Q: What does r2SCAN give for Cd2P3Cl [No. 15] (at T = 300 K)?
A: The lattice thermal conductivity along the a axis within a single 100 nm grain is 1.3 W/m·K, the intragrain lattice thermal conductivity along b for a grain size of 100 nm is 0.98 W/m·K and the κL ∥ c (within one 100 nm grain) is 1.6 W/m·K.

Q: What does r²SCAN with spin–orbit coupling give for holes in Cu2ZnGeSe4 [I-4] (remark: The undoped crystal's own electrons and holes change the coefficient by 10 μV/K or more up to 10¹⁹ per cm³ at 600 K and up to 10²⁰ at 900 K, and the second set's often at heavier doping and lower temperature too. Those values, of which some even have their sign reversed, hang on the gap, and on giving electrons and holes the same relaxation time. r2SCAN usually makes a gap too narrow. HSE06 gives these bands a gap of 0.99 eV)?
A: The thermoelectric power at room temperature and a carrier density of 1e+18 cm⁻³ is 478 μV K⁻¹, the thermoelectric power at room temperature and a carrier density of 1e+19 cm⁻³ is 295 μV K⁻¹, the thermoelectric power at room temperature and a carrier density of 1e+20 cm⁻³ is 152 μV K⁻¹ and the thermoelectric power at room temperature and a carrier density of 1e+21 cm⁻³ is 64 μV K⁻¹.

Q: What does r2SCAN give for Ga4In3Sr11 [No. 225]?
A: The single-axis rms displacement u_rms (Sr, 0 K) is 0.051 angstrom, the single-axis rms displacement u_rms (In, 0 K) is 0.048 angstrom and the single-axis rms displacement u_rms (Ga, 0 K) is 0.050 angstrom.

Q: What does r²SCAN and HSE06 give for CuBa2F6 [No. 64]?
A: The ε_inf is 2.46, the ε_ion is 8.44, the index of refraction is 1.57, the birefringence Δn is 0.016, the reflectivity below the band gap is 0.049 and the electronic polarisability is 10.7 Å³ per formula unit.

Task: estimate the r²SCAN with spin–orbit coupling result for p-type carriers in Sr2Sb [No. 139] (remark: The undoped crystal's own electrons and holes change the coefficient by 10 μV/K or more up to 10²⁰ per cm³ at 300 K, up to 10²¹ at 600 K and up to 10²¹ at 900 K, and the second set's often at heavier doping and lower temperature too. Those values, of which some even have their sign reversed, hang on the overlap, and on giving electrons and holes the same relaxation time. r2SCAN can close a real gap. HSE06 gives these bands no gap).
Answer: thermoelectric power at 600 K and a carrier density of 1e+18 cm⁻³ -1 μV K⁻¹, thermoelectric power at 600 K and a carrier density of 1e+19 cm⁻³ -1 μV K⁻¹, thermoelectric power at 600 K and a carrier density of 1e+20 cm⁻³ 5 μV K⁻¹ and thermoelectric power at 600 K and a carrier density of 1e+21 cm⁻³ 15 μV K⁻¹

Task: estimate the r2SCAN result for TlP5 [No. 26] (at T = 300 K).
Answer: median phonon MFP for thermal transport 4.1 nm, median vg of heat-carrying phonons 1.8 km/s and median phonon lifetime (heat-carrying modes) 2.2 ps

Q: What does r²SCAN with spin–orbit coupling give for electrons in Ga2Te5 [Cmc21] (remark: The undoped crystal's own electrons and holes change the coefficient by 10 μV/K or more up to 10¹⁹ per cm³ at 900 K, and the second set's often at heavier doping and lower temperature too. Those values hang on the gap, and on giving electrons and holes the same relaxation time. r2SCAN usually makes a gap too narrow. HSE06 gives these bands a gap of 1.12 eV)?
A: The thermoelectric power at room temperature and a carrier density of 1e+18 cm⁻³ is -544 μV K⁻¹, the thermoelectric power at room temperature and a carrier density of 1e+19 cm⁻³ is -348 μV K⁻¹, the thermoelectric power at room temperature and a carrier density of 1e+20 cm⁻³ is -163 μV K⁻¹ and the thermoelectric power at room temperature and a carrier density of 1e+21 cm⁻³ is -17 μV K⁻¹.

Task: estimate the r2SCAN result for Ca3Gd4O9 [R3].
Answer: 298 K rms displacement ⟨u_c²⟩^(1/2) of calcium atoms 0.110 angstrom, rms vibrational amplitude of calcium in a direction perpendicular to c at 298 K 0.093 angstrom, 298 K rms displacement ⟨u_c²⟩^(1/2) of gadolinium atoms 0.074 angstrom, rms vibrational amplitude of gadolinium in a direction perpendicular to c at 298 K 0.075 angstrom, 298 K rms displacement ⟨u_c²⟩^(1/2) of oxygen atoms 0.128 angstrom and rms vibrational amplitude of oxygen in a direction perpendicular to c at 298 K 0.104 angstrom

Task: estimate the r²SCAN with spin–orbit coupling result for electrons in the conduction band of GaAg9S6 [No. 1] (remark: The undoped crystal's own electrons and holes change the coefficient by 10 μV/K or more up to 10¹⁸ per cm³ at 600 K and up to 10¹⁹ at 900 K, and the second set's often at heavier doping and lower temperature too. Those values hang on the gap, and on giving electrons and holes the same relaxation time. r2SCAN usually makes a gap too narrow. HSE06 gives these bands a gap of 0.89 eV).
Answer: maximum S²σ/τ at room temperature 1.3 ×10¹⁰ W/(m K² s), maximum S²σ/τ at 600 K 3.6 ×10¹⁰ W/(m K² s) and maximum S²σ/τ at 900 K 6.7 ×10¹⁰ W/(m K² s)

Q: What does HSE06 with spin–orbit coupling give for electrons in the conduction band of high-temperature clinoenstatite (MgSiO3)?
A: The thermoelectric power at 600 K and a carrier density of 1e+18 cm⁻³ is -477 μV K⁻¹, the thermoelectric power at 600 K and a carrier density of 1e+19 cm⁻³ is -282 μV K⁻¹ and the thermoelectric power at 600 K and a carrier density of 1e+20 cm⁻³ is -112 μV K⁻¹.

Task: estimate the r²SCAN+rVV10 and r²SCAN result for Ca(NH3)2(BH4)2 [Pbcn].
Answer: frequency ω of the strongest infrared-active mode 2392 cm^-1, maximum IR mode intensity 551 km/mol, sum of infrared (IR) band intensities 5223 km/mol and frequency of the highest polar LO mode 3542 cm^-1

Q: What does r2SCAN give for ScIn3S6 [R3]?
A: The calculated band-gap energy is 1.9 eV.

Task: estimate the r²SCAN+rVV10 result for SrMo2O5(SeO3)2 [P-1].
Answer: formation energy relative to the convex hull 0.0 meV per atom, cohesive energy (E_coh) 5.04 eV per atom and crystal density 4.40 g cm⁻³

Task: estimate the r²SCAN+rVV10 result for ZrMgBa2S5 [No. 36].
Answer: vib. free energy (50 K) 34 meV per atom, vib. free energy (100 K) 31 meV per atom, vib. free energy (200 K) 12 meV per atom, vib. free energy (298 K) -16 meV per atom, vib. free energy (600 K) -146 meV per atom and vib. free energy (1000 K) -377 meV per atom

Q: What does r²SCAN with spin–orbit coupling give for electrons in the conduction band of NbCu2AgSe4 [No. 111]?
A: The thermoelectric power at 600 K and a carrier density of 1e+18 cm⁻³ is -638 μV K⁻¹, the thermoelectric power at 600 K and a carrier density of 1e+19 cm⁻³ is -441 μV K⁻¹, the thermoelectric power at 600 K and a carrier density of 1e+20 cm⁻³ is -255 μV K⁻¹ and the thermoelectric power at 600 K and a carrier density of 1e+21 cm⁻³ is -110 μV K⁻¹.

Task: estimate the HSE06 with spin–orbit coupling result for p-type carriers in InCuTeS [No. 24].
Answer: maximum PF/τ at room temperature with a Seebeck coefficient of at least 100 μV/K in magnitude 4.5 ×10¹⁰ W/(m K² s) and maximum PF/τ at 600 K with a Seebeck coefficient of at least 100 μV/K in magnitude 30 ×10¹⁰ W/(m K² s)

Task: estimate the r2SCAN result for CuGdO3 [No. 62] (at T = 300 K).
Answer: lattice thermal conductivity along the a axis 6.2 W/m·K, phonon thermal conductivity along b 13 W/m·K and lattice thermal conductivity along the c axis 8.0 W/m·K

Q: What does r2SCAN give for InZnF4 [No. 1]?
A: The peak electromechanical coupling k² of the shear thickness mode is 7.9 %, the maximum clamped-film piezoelectric constant e31,f is 1.03 C/m2 and the maximum harvesting FOM (e31,f)²/(ε_0ε_r) is 8.3 GPa.

Q: What does r2SCAN give for NaGeSbO5 [No. 15]?
A: The rms displacement of Sb along the a axis at 298 K is 0.061 angstrom, the RMS atomic displacement (Sb, b axis, 298 K) is 0.058 angstrom, the 298 K rms displacement ⟨u_c²⟩^(1/2) of antimony atoms is 0.056 angstrom, the rms displacement of O along the a axis at 298 K is 0.084 angstrom, the RMS atomic displacement (O, b axis, 298 K) is 0.084 angstrom and the 298 K rms displacement ⟨u_c²⟩^(1/2) of oxygen atoms is 0.090 angstrom.

Q: What does r²SCAN+U give for åkermanite-type MnBa2Ge2O7 (at T = 300 K)?
A: The phonon frequency below which 50% of the heat is carried is 37 cm^-1 and the phonon frequency below which 90% of the heat is carried is 201 cm^-1.

Task: estimate the r²SCAN and r²SCAN+rVV10 result for Cd2MgSe2S [No. 36].
Answer: static k value 8

Q: What does r²SCAN+rVV10 give for Sr2AuP [P21/m]?
A: The single-axis rms displacement u_rms (Sr, 0 K) is 0.044 angstrom, the single-axis rms displacement u_rms (Au, 0 K) is 0.040 angstrom and the single-axis rms displacement u_rms (P, 0 K) is 0.057 angstrom.

Q: What does r2SCAN give for Au2V [No. 71] (at T = 600 K)?
A: The phonon frequency below which 50% of the heat is carried is 48 cm^-1 and the phonon frequency below which 90% of the heat is carried is 83 cm^-1.

Task: estimate the r2SCAN result for RhAg4F7 [No. 216].
Answer: NLO coefficient d_powder 2.17 pm/V, max. d_SHG (all polarizations parallel) 2.97 pm/V, index of refraction 1.864 and Miller's ratio 0.143 pm/V